Computed values

Within DD-r2SCANH, cesium scandium cadmium chloride (CsScCdCl₆) (#149) is found to have a calculated energy gap of 7.47 eV.